| Crystal | Symmetry | Functional | K_0 [GPa] |
|---|---|---|---|
| Ta-Cr-Co compound Ta₂CrCo | P4/mmm | r²SCAN | 239 |
| CoSb₂O₆ (cobalt antimonate) | P3̄1m | r²SCAN | 147 |
| Pd-In compound PdIn₂ | Fm3̄m | HSE06 | 86 |
| C₂Cu₂N₂OS | Pm | rev-vdW-DF2 | 14 |
| W-Co-Cu compound WCo₄Cu | F4̄3m | SevenNet-l3i5 (machine-learned potential) | 298 |
| BaZrTi2O7 | C2 | PBEsol | 93 |
| Ru-Ag-Cu compound RuAg₄Cu₅ | P3m1 | PET-OMat-S (machine-learned potential) | 126 |
| Hf-Rh-In compound HfRhIn₅ | P4/mmm | r²SCAN | 94 |
| barium uranium magnesium sulfide Ba₂UMgS₆ | Fm3̄m | PBEsol | 61 |
| barium yttrium antimonide BaYSb | I4/mmm | PET-MAD-S 1.6 (machine-learned potential) | 38 |
| magnesium gold aluminum telluride Mg₂AuAlTe₄ | I4̄2m | r²SCAN | 45 |
| NiCo2 | Fd-3m | PBEsol | 207 |
| zinc hafnium niobium carbide ZnHfNbC | P2/m | r²SCAN | 147 |
| Zr-Au compound Zr₄Au | C2/m | PET-OMAD-S (machine-learned potential) | 96 |
| niobium ruthenium germanide NbRu₄Ge₃ | I4/mmm | PET-OMat-S (machine-learned potential) | 209 |
| zirconium tin sulfide ZrSn₂S₆ | P3̄1m | vdW-DF2 | 28 |